Q: What does r²SCAN + Boltzmann transport with a constant mean free path give for Cu3Au-type PtCu$_3$ (relaxed using the r2SCAN functional) (remark: not checked against measurements)?
A: The transverse orbital magnetoresistance Δρ/ρ (averaged over three axes, with field times mean free path at 100 T nm) is 0.83 %, the transverse orbital magnetoresistance Δρ/ρ (averaged over three axes, with field times mean free path at 1000 T nm) is 17 %, the longitudinal orbital magnetoresistance Δρ/ρ (averaged over three axes, with field times mean free path at 100 T nm) is 0.12 % and the longitudinal orbital magnetoresistance Δρ/ρ (averaged over three axes, with field times mean free path at 1000 T nm) is 2.1 %.

Q: What does HSE06 + Boltzmann transport with a constant mean free path give for ε-titanium hydride (relaxed using the r2SCAN functional) (remark: not checked against measurements)?
A: The transverse orbital magnetoresistance Δρ/ρ (averaged over three axes, with field times mean free path at 100 T nm) is 1.3 %, the transverse orbital magnetoresistance Δρ/ρ (averaged over three axes, with field times mean free path at 1000 T nm) is 65 %, the longitudinal orbital magnetoresistance Δρ/ρ (averaged over three axes, with field times mean free path at 100 T nm) is 0.69 % and the longitudinal orbital magnetoresistance Δρ/ρ (averaged over three axes, with field times mean free path at 1000 T nm) is 22 %.

Q: What does PBEsol + Boltzmann transport with a constant mean free path give for YPdTl (space group P$\bar{6}$2m, #189) (relaxed using the r2SCAN functional) (remark: not checked against measurements)?
A: The transverse orbital magnetoresistance Δρ/ρ (averaged over three axes, with field times mean free path at 100 T nm) is 3.3 %, the transverse orbital magnetoresistance Δρ/ρ (averaged over three axes, with field times mean free path at 1000 T nm) is 67 %, the longitudinal orbital magnetoresistance Δρ/ρ (averaged over three axes, with field times mean free path at 100 T nm) is 1.3 % and the longitudinal orbital magnetoresistance Δρ/ρ (averaged over three axes, with field times mean free path at 1000 T nm) is 20 %.

Q: What does PBEsol + Boltzmann transport with a constant mean free path give for rock-salt SnP (space group Fm-3m) (r2SCAN structure) (remark: not checked against measurements)?
A: The transverse orbital magnetoresistance Δρ/ρ (averaged over three axes, with field times mean free path at 100 T nm) is 0.21 %, the transverse orbital magnetoresistance Δρ/ρ (averaged over three axes, with field times mean free path at 1000 T nm) is 8.6 %, the longitudinal orbital magnetoresistance Δρ/ρ (averaged over three axes, with field times mean free path at 100 T nm) is 0.056 % and the longitudinal orbital magnetoresistance Δρ/ρ (averaged over three axes, with field times mean free path at 1000 T nm) is 3.4 %.

Task: estimate the r²SCAN + Boltzmann transport with a constant mean free path result for ScCu2 (space group I4/mmm) (r2SCAN structure) (remark: not checked against measurements).
Answer: transverse orbital magnetoresistance Δρ/ρ (averaged over three axes, with field times mean free path at 100 T nm) 0.49 %, transverse orbital magnetoresistance Δρ/ρ (averaged over three axes, with field times mean free path at 1000 T nm) 19 %, longitudinal orbital magnetoresistance Δρ/ρ (averaged over three axes, with field times mean free path at 100 T nm) 0.23 % and longitudinal orbital magnetoresistance Δρ/ρ (averaged over three axes, with field times mean free path at 1000 T nm) 11 %

Q: What does LAK + Boltzmann transport with a constant mean free path give for beta-strontium disilicide (relaxed using the r2SCAN functional) (remark: not checked against measurements)?
A: The transverse orbital magnetoresistance Δρ/ρ (averaged over three axes, with field times mean free path at 100 T nm) is 2.2 %, the transverse orbital magnetoresistance Δρ/ρ (averaged over three axes, with field times mean free path at 1000 T nm) is 47 %, the longitudinal orbital magnetoresistance Δρ/ρ (averaged over three axes, with field times mean free path at 100 T nm) is 1.2 % and the longitudinal orbital magnetoresistance Δρ/ρ (averaged over three axes, with field times mean free path at 1000 T nm) is 20 %.

Task: estimate the r²SCAN + spin-orbit coupling + Boltzmann transport with a constant mean free path result for K$_2$Mg$_5$Sn$_3$ (space group I4/mmm, #139) (relaxed using the r2SCAN functional) (remark: not checked against measurements).
Answer: transverse orbital magnetoresistance Δρ/ρ (averaged over three axes, with field times mean free path at 100 T nm) 5.7 %, transverse orbital magnetoresistance Δρ/ρ (averaged over three axes, with field times mean free path at 1000 T nm) 170 %, longitudinal orbital magnetoresistance Δρ/ρ (averaged over three axes, with field times mean free path at 100 T nm) 1.5 % and longitudinal orbital magnetoresistance Δρ/ρ (averaged over three axes, with field times mean free path at 1000 T nm) 17 %

Q: What does HSE06 + Boltzmann transport with a constant mean free path give for Re$_3$As$_7$ (space group Im$\bar{3}$m, #229) (relaxed using the r2SCAN functional) (remark: not checked against measurements)?
A: The transverse orbital magnetoresistance Δρ/ρ (averaged over three axes, with field times mean free path at 100 T nm) is 11 %, the transverse orbital magnetoresistance Δρ/ρ (averaged over three axes, with field times mean free path at 1000 T nm) is 240 %, the longitudinal orbital magnetoresistance Δρ/ρ (averaged over three axes, with field times mean free path at 100 T nm) is 5.3 % and the longitudinal orbital magnetoresistance Δρ/ρ (averaged over three axes, with field times mean free path at 1000 T nm) is 43 %.

Q: What does PBEsol + Boltzmann transport with a constant mean free path give for TiAs (space group P63/mmc) (r2SCAN structure) (remark: not checked against measurements)?
A: The transverse orbital magnetoresistance Δρ/ρ (averaged over three axes, with field times mean free path at 100 T nm) is 3.0 %, the transverse orbital magnetoresistance Δρ/ρ (averaged over three axes, with field times mean free path at 1000 T nm) is 66 %, the longitudinal orbital magnetoresistance Δρ/ρ (averaged over three axes, with field times mean free path at 100 T nm) is 1.7 % and the longitudinal orbital magnetoresistance Δρ/ρ (averaged over three axes, with field times mean free path at 1000 T nm) is 22 %.

Task: estimate the r²SCAN + Boltzmann transport with a constant mean free path result for Bi$_2$PdO$_4$ (space group I4cm, #108) (relaxed using the r2SCAN functional) (remark: not checked against measurements; it has a gap, or nearly one, in some functional, so may be no metal).
Answer: transverse orbital magnetoresistance Δρ/ρ (averaged over three axes, with field times mean free path at 100 T nm) 1.0 %, transverse orbital magnetoresistance Δρ/ρ (averaged over three axes, with field times mean free path at 1000 T nm) 47 %, longitudinal orbital magnetoresistance Δρ/ρ (averaged over three axes, with field times mean free path at 100 T nm) 0.37 % and longitudinal orbital magnetoresistance Δρ/ρ (averaged over three axes, with field times mean free path at 1000 T nm) 4.2 %

Q: What does PBEsol + Boltzmann transport with a constant mean free path give for LaNiSi (space group I4$_1$md, #109) (relaxed using the r2SCAN functional) (remark: not checked against measurements)?
A: The transverse orbital magnetoresistance Δρ/ρ (averaged over three axes, with field times mean free path at 100 T nm) is 1.1 %, the transverse orbital magnetoresistance Δρ/ρ (averaged over three axes, with field times mean free path at 1000 T nm) is 34 %, the longitudinal orbital magnetoresistance Δρ/ρ (averaged over three axes, with field times mean free path at 100 T nm) is 0.34 % and the longitudinal orbital magnetoresistance Δρ/ρ (averaged over three axes, with field times mean free path at 1000 T nm) is 8.1 %.

Task: estimate the LAK + Boltzmann transport with a constant mean free path result for BaRu$_2$Ge$_2$ (space group Fddd, #70) (structure optimized with r2SCAN, axes chosen so that c > b > a) (remark: not checked against measurements).
Answer: transverse orbital magnetoresistance Δρ/ρ (averaged over three axes, with field times mean free path at 100 T nm) 2.9 %, transverse orbital magnetoresistance Δρ/ρ (averaged over three axes, with field times mean free path at 1000 T nm) 82 %, longitudinal orbital magnetoresistance Δρ/ρ (averaged over three axes, with field times mean free path at 100 T nm) 1.6 % and longitudinal orbital magnetoresistance Δρ/ρ (averaged over three axes, with field times mean free path at 1000 T nm) 36 %

Task: estimate the r²SCAN + spin-orbit coupling + Boltzmann transport with a constant mean free path result for TaRhSi (space group Pnma) (r2SCAN structure, axes b < a < c) (remark: not checked against measurements).
Answer: transverse orbital magnetoresistance Δρ/ρ (averaged over three axes, with field times mean free path at 100 T nm) 2.7 %, transverse orbital magnetoresistance Δρ/ρ (averaged over three axes, with field times mean free path at 1000 T nm) 100 %, longitudinal orbital magnetoresistance Δρ/ρ (averaged over three axes, with field times mean free path at 100 T nm) 0.97 % and longitudinal orbital magnetoresistance Δρ/ρ (averaged over three axes, with field times mean free path at 1000 T nm) 23 %

Task: estimate the r²SCAN + Boltzmann transport with a constant mean free path result for Ni2SbTe2 (space group P63/mmc) (r2SCAN structure) (remark: not checked against measurements; without dispersion, so weakly bound layers or chains may lie too far apart).
Answer: transverse orbital magnetoresistance Δρ/ρ (averaged over three axes, with field times mean free path at 100 T nm) 1.6 %, transverse orbital magnetoresistance Δρ/ρ (averaged over three axes, with field times mean free path at 1000 T nm) 49 %, longitudinal orbital magnetoresistance Δρ/ρ (averaged over three axes, with field times mean free path at 100 T nm) 0.42 % and longitudinal orbital magnetoresistance Δρ/ρ (averaged over three axes, with field times mean free path at 1000 T nm) 5.6 %

Q: What does r²SCAN + spin-orbit coupling + Boltzmann transport with a constant mean free path give for KHg$_2$ (space group Imma, #74) (structure optimized with r2SCAN, axes chosen so that c > b > a) (remark: not checked against measurements)?
A: The transverse orbital magnetoresistance Δρ/ρ (averaged over three axes, with field times mean free path at 100 T nm) is 1.5 %, the transverse orbital magnetoresistance Δρ/ρ (averaged over three axes, with field times mean free path at 1000 T nm) is 43 %, the longitudinal orbital magnetoresistance Δρ/ρ (averaged over three axes, with field times mean free path at 100 T nm) is 1.2 % and the longitudinal orbital magnetoresistance Δρ/ρ (averaged over three axes, with field times mean free path at 1000 T nm) is 22 %.

Q: What does PBEsol + Boltzmann transport with a constant mean free path give for Li$_2$ZnSi (space group P6$_3$/mmc, #194) (relaxed using the r2SCAN functional) (remark: not checked against measurements)?
A: The transverse orbital magnetoresistance Δρ/ρ (averaged over three axes, with field times mean free path at 100 T nm) is 2.1 %, the transverse orbital magnetoresistance Δρ/ρ (averaged over three axes, with field times mean free path at 1000 T nm) is 47 %, the longitudinal orbital magnetoresistance Δρ/ρ (averaged over three axes, with field times mean free path at 100 T nm) is 0.20 % and the longitudinal orbital magnetoresistance Δρ/ρ (averaged over three axes, with field times mean free path at 1000 T nm) is 3.3 %.

Q: What does r²SCAN + Boltzmann transport with a constant mean free path give for SrAg$_5$ (space group P6/mmm, #191) (relaxed using the r2SCAN functional) (remark: not checked against measurements)?
A: The transverse orbital magnetoresistance Δρ/ρ (averaged over three axes, with field times mean free path at 100 T nm) is 3.9 %, the transverse orbital magnetoresistance Δρ/ρ (averaged over three axes, with field times mean free path at 1000 T nm) is 66 %, the longitudinal orbital magnetoresistance Δρ/ρ (averaged over three axes, with field times mean free path at 100 T nm) is 2.0 % and the longitudinal orbital magnetoresistance Δρ/ρ (averaged over three axes, with field times mean free path at 1000 T nm) is 27 %.

Task: estimate the HSE06 + Boltzmann transport with a constant mean free path result for rock salt tin antimonide (relaxed using the r2SCAN functional) (remark: not checked against measurements; without dispersion, so weakly bound layers or chains may lie too far apart).
Answer: transverse orbital magnetoresistance Δρ/ρ (averaged over three axes, with field times mean free path at 100 T nm) 0.91 %, transverse orbital magnetoresistance Δρ/ρ (averaged over three axes, with field times mean free path at 1000 T nm) 18 %, longitudinal orbital magnetoresistance Δρ/ρ (averaged over three axes, with field times mean free path at 100 T nm) 0.14 % and longitudinal orbital magnetoresistance Δρ/ρ (averaged over three axes, with field times mean free path at 1000 T nm) 5.0 %

Q: What does r²SCAN + spin-orbit coupling + Boltzmann transport with a constant mean free path give for A15 Mo$_3$Os (space group Pm$\bar{3}$n, #223) (relaxed using the r2SCAN functional) (remark: not checked against measurements)?
A: The transverse orbital magnetoresistance Δρ/ρ (averaged over three axes, with field times mean free path at 100 T nm) is 3.2 %, the transverse orbital magnetoresistance Δρ/ρ (averaged over three axes, with field times mean free path at 1000 T nm) is 78 %, the longitudinal orbital magnetoresistance Δρ/ρ (averaged over three axes, with field times mean free path at 100 T nm) is 0.94 % and the longitudinal orbital magnetoresistance Δρ/ρ (averaged over three axes, with field times mean free path at 1000 T nm) is 16 %.

Task: estimate the r²SCAN + spin-orbit coupling + Boltzmann transport with a constant mean free path result for Nb$_3$S$_4$ (space group P6$_3$/m, #176) (relaxed using the r2SCAN functional) (remark: not checked against measurements).
Answer: transverse orbital magnetoresistance Δρ/ρ (averaged over three axes, with field times mean free path at 100 T nm) 1.8 %, transverse orbital magnetoresistance Δρ/ρ (averaged over three axes, with field times mean free path at 1000 T nm) 68 %, longitudinal orbital magnetoresistance Δρ/ρ (averaged over three axes, with field times mean free path at 100 T nm) 0.96 % and longitudinal orbital magnetoresistance Δρ/ρ (averaged over three axes, with field times mean free path at 1000 T nm) 27 %

Task: estimate the r²SCAN + Boltzmann transport with a constant mean free path result for NbNiB (space group Cmcm, #63) (r²SCAN meta-GGA geometry, axes labelled b, a, c from longest to shortest) (remark: not checked against measurements).
Answer: transverse orbital magnetoresistance Δρ/ρ (averaged over three axes, with field times mean free path at 100 T nm) 1.4 %, transverse orbital magnetoresistance Δρ/ρ (averaged over three axes, with field times mean free path at 1000 T nm) 46 %, longitudinal orbital magnetoresistance Δρ/ρ (averaged over three axes, with field times mean free path at 100 T nm) 0.55 % and longitudinal orbital magnetoresistance Δρ/ρ (averaged over three axes, with field times mean free path at 1000 T nm) 11 %

Q: What does r²SCAN + spin-orbit coupling + Boltzmann transport with a constant mean free path give for CaPtIn$_2$ (space group Cmcm, #63) (r2SCAN-optimized geometry with lattice parameters a < c < b) (remark: not checked against measurements)?
A: The transverse orbital magnetoresistance Δρ/ρ (averaged over three axes, with field times mean free path at 100 T nm) is 2.8 %, the transverse orbital magnetoresistance Δρ/ρ (averaged over three axes, with field times mean free path at 1000 T nm) is 66 %, the longitudinal orbital magnetoresistance Δρ/ρ (averaged over three axes, with field times mean free path at 100 T nm) is 0.85 % and the longitudinal orbital magnetoresistance Δρ/ρ (averaged over three axes, with field times mean free path at 1000 T nm) is 16 %.

Task: estimate the r²SCAN + Boltzmann transport with a constant mean free path result for rock-salt SnAs (space group Fm-3m) (r2SCAN structure) (remark: not checked against measurements).
Answer: transverse orbital magnetoresistance Δρ/ρ (averaged over three axes, with field times mean free path at 100 T nm) 0.24 %, transverse orbital magnetoresistance Δρ/ρ (averaged over three axes, with field times mean free path at 1000 T nm) 9.0 %, longitudinal orbital magnetoresistance Δρ/ρ (averaged over three axes, with field times mean free path at 100 T nm) 0.059 % and longitudinal orbital magnetoresistance Δρ/ρ (averaged over three axes, with field times mean free path at 1000 T nm) 3.4 %

Task: estimate the PBEsol + Boltzmann transport with a constant mean free path result for Pt$_2$Sn$_3$ (space group P6$_3$/mmc, #194) (relaxed using the r2SCAN functional) (remark: not checked against measurements).
Answer: transverse orbital magnetoresistance Δρ/ρ (averaged over three axes, with field times mean free path at 100 T nm) 1.6 %, transverse orbital magnetoresistance Δρ/ρ (averaged over three axes, with field times mean free path at 1000 T nm) 43 %, longitudinal orbital magnetoresistance Δρ/ρ (averaged over three axes, with field times mean free path at 100 T nm) 0.66 % and longitudinal orbital magnetoresistance Δρ/ρ (averaged over three axes, with field times mean free path at 1000 T nm) 9.4 %

Task: estimate the r²SCAN + spin-orbit coupling + Boltzmann transport with a constant mean free path result for La$_2$NiGa$_{10}$ (space group I4/mmm, #139) (relaxed using the r2SCAN functional) (remark: not checked against measurements).
Answer: transverse orbital magnetoresistance Δρ/ρ (averaged over three axes, with field times mean free path at 100 T nm) 8.7 %, transverse orbital magnetoresistance Δρ/ρ (averaged over three axes, with field times mean free path at 1000 T nm) 200 %, longitudinal orbital magnetoresistance Δρ/ρ (averaged over three axes, with field times mean free path at 100 T nm) 4.1 % and longitudinal orbital magnetoresistance Δρ/ρ (averaged over three axes, with field times mean free path at 1000 T nm) 37 %

Q: What does r²SCAN + spin-orbit coupling + Boltzmann transport with a constant mean free path give for CsGa$_7$ (space group R$\bar{3}$m, #166) (relaxed using the r2SCAN functional) (remark: not checked against measurements)?
A: The transverse orbital magnetoresistance Δρ/ρ (averaged over three axes, with field times mean free path at 100 T nm) is 2.5 %, the transverse orbital magnetoresistance Δρ/ρ (averaged over three axes, with field times mean free path at 1000 T nm) is 82 %, the longitudinal orbital magnetoresistance Δρ/ρ (averaged over three axes, with field times mean free path at 100 T nm) is 1.1 % and the longitudinal orbital magnetoresistance Δρ/ρ (averaged over three axes, with field times mean free path at 1000 T nm) is 20 %.

Q: What does HSE06 + Boltzmann transport with a constant mean free path give for high-temperature LaIr$_2$Si$_2$ (relaxed using the r2SCAN functional) (remark: not checked against measurements)?
A: The transverse orbital magnetoresistance Δρ/ρ (averaged over three axes, with field times mean free path at 100 T nm) is 0.68 %, the transverse orbital magnetoresistance Δρ/ρ (averaged over three axes, with field times mean free path at 1000 T nm) is 24 %, the longitudinal orbital magnetoresistance Δρ/ρ (averaged over three axes, with field times mean free path at 100 T nm) is 0.19 % and the longitudinal orbital magnetoresistance Δρ/ρ (averaged over three axes, with field times mean free path at 1000 T nm) is 4.1 %.

Q: What does PBEsol + Boltzmann transport with a constant mean free path give for barium disilicide (space group P6/mmm, #191) (relaxed using the r2SCAN functional) (remark: not checked against measurements; the lattice has imaginary phonons at 295 K in one or more functionals)?
A: The transverse orbital magnetoresistance Δρ/ρ (averaged over three axes, with field times mean free path at 100 T nm) is 1.4 %, the transverse orbital magnetoresistance Δρ/ρ (averaged over three axes, with field times mean free path at 1000 T nm) is 51 %, the longitudinal orbital magnetoresistance Δρ/ρ (averaged over three axes, with field times mean free path at 100 T nm) is 0.95 % and the longitudinal orbital magnetoresistance Δρ/ρ (averaged over three axes, with field times mean free path at 1000 T nm) is 31 %.

Task: estimate the HSE06 + Boltzmann transport with a constant mean free path result for La$_7$Pt$_3$ (space group P6$_3$mc, #186) (relaxed using the r2SCAN functional) (remark: not checked against measurements).
Answer: transverse orbital magnetoresistance Δρ/ρ (averaged over three axes, with field times mean free path at 100 T nm) 5.1 %, transverse orbital magnetoresistance Δρ/ρ (averaged over three axes, with field times mean free path at 1000 T nm) 120 %, longitudinal orbital magnetoresistance Δρ/ρ (averaged over three axes, with field times mean free path at 100 T nm) 2.4 % and longitudinal orbital magnetoresistance Δρ/ρ (averaged over three axes, with field times mean free path at 1000 T nm) 37 %

Task: estimate the r²SCAN + spin-orbit coupling + Boltzmann transport with a constant mean free path result for LaMgGa (space group P-62m) (r2SCAN structure) (remark: not checked against measurements).
Answer: transverse orbital magnetoresistance Δρ/ρ (averaged over three axes, with field times mean free path at 100 T nm) 3.6 %, transverse orbital magnetoresistance Δρ/ρ (averaged over three axes, with field times mean free path at 1000 T nm) 120 %, longitudinal orbital magnetoresistance Δρ/ρ (averaged over three axes, with field times mean free path at 100 T nm) 1.1 % and longitudinal orbital magnetoresistance Δρ/ρ (averaged over three axes, with field times mean free path at 1000 T nm) 14 %

Task: estimate the LAK + Boltzmann transport with a constant mean free path result for LuCu$_4$Al$_8$ (space group I4/mmm, #139) (relaxed using the r2SCAN functional) (remark: not checked against measurements).
Answer: transverse orbital magnetoresistance Δρ/ρ (averaged over three axes, with field times mean free path at 100 T nm) 3.7 %, transverse orbital magnetoresistance Δρ/ρ (averaged over three axes, with field times mean free path at 1000 T nm) 85 %, longitudinal orbital magnetoresistance Δρ/ρ (averaged over three axes, with field times mean free path at 100 T nm) 1.9 % and longitudinal orbital magnetoresistance Δρ/ρ (averaged over three axes, with field times mean free path at 1000 T nm) 26 %

Q: What does HSE06 + Boltzmann transport with a constant mean free path give for BaPt$_2$Cd$_4$ (space group P4$_2$/mnm, #136) (relaxed using the r2SCAN functional) (remark: not checked against measurements)?
A: The transverse orbital magnetoresistance Δρ/ρ (averaged over three axes, with field times mean free path at 100 T nm) is 4.1 %, the transverse orbital magnetoresistance Δρ/ρ (averaged over three axes, with field times mean free path at 1000 T nm) is 76 %, the longitudinal orbital magnetoresistance Δρ/ρ (averaged over three axes, with field times mean free path at 100 T nm) is 1.5 % and the longitudinal orbital magnetoresistance Δρ/ρ (averaged over three axes, with field times mean free path at 1000 T nm) is 26 %.